Task: estimate the DFT (r2SCAN) result for Zr2GaBi3 (space group P-4m2).
Answer: density of states within about 0.2 eV of the Fermi energy 0.407 states/eV per atom

Q: What does DFT (LDA) give for CdZn2HgSeTe3 (space group Cm) (remark: doubtful: it includes the strain energy of another functional's geometry)?
A: The E$_f$ is -0.31 eV atom⁻¹.